DFT results

crystal, system, functional, remark, shortest distance from the molecule's O to the surface's Al [Å], height of the precursor Mo atom above the topmost heavy atom of the undisturbed layer [Å], q_Bader of the adsorbed molecule [e]
amorphous Al2O3 with 7.2×10¹⁴ OH/cm², "dicarbonyl(methylcyclopentadienyl)(nitrosyl)molybdenum adsorbed on a full inhibitor layer of acetic acid (bound by AcOH + OH* → C2H3O2* + H2O; 5.4 per nm²), surface cell area 1.11 nm²", r2SCAN+rVV10, one patch of a glass that a learned potential made; the reference layer relaxed to a lower form; the slab has a lower form, 3.07, 1.7, -0.02